Computed values

compound & system & method & remark & result \\
\hline
bare, unpassivated ($\bar{1}$11) surface of the monoclinic polymorph of HfO$_{2}$ & C atom (bonded to 3 H and S) of intact adsorbed MeSH, coverage 0.76 × 10¹⁴ cm⁻² & r²SCAN ΔSCF on r²SCAN+rVV10 geometries & not checked against measurements; at best metastable, as a reacted form is lower & core-level C 1s binding-energy shift (relative to C bonded to 3 H and S in gaseous MeSH) -0.65 eV; initial-state part of the C 1s shift (relative to C bonded to 3 H and S in gaseous MeSH) 0.83 eV; final-state (screening) part of the C 1s shift (relative to C bonded to 3 H and S in gaseous MeSH) -1.48 eV \\
α-cristobalite SiO$_{2}$(101) surface with 4.9 single silanol groups per nm² & C atom (in C8H24GeO2SbSi2; bonded to 3 H and O; one of 2 alike) of the adsorbed product of the step O-Ge(OMe)3* + Sb(SiMe3)3 → O-Ge(OMe)2(Sb(SiMe3)2)* + SiMe3(OMe) (earlier: Ge(OMe)4 binds at O-H and loses OMe as MeOH), coverage 0.61 × 10¹⁴ cm⁻² & r²SCAN ΔSCF on r²SCAN+rVV10 geometries & not checked against measurements; the product may have lower forms; less sure, as electrons probably drifted into a level that the hole pulls down & core-level C 1s binding-energy shift (relative to C bonded to 3 H and O in gaseous Ge(OMe)4) -0.28 eV; final-state (screening) part of the C 1s shift (relative to C bonded to 3 H and O in gaseous Ge(OMe)4) -1.01 eV \\